rev-vdW-DF2 run on reaction Mo(PhEt)2* → Mo(cyclo[C(CHCH3)CHCHCHCHCH])(PhEt)* + H* on Mo(110) precovered with 9.1 O per nm², 1.75 nm² cell, PhEt: ethylbenzene (remark: this method missed its lab check on clean surfaces' barriers; any barrier to entering the layer is left out) finished: transition-state energy referenced to the vapour-phase reactant = -1.06 eV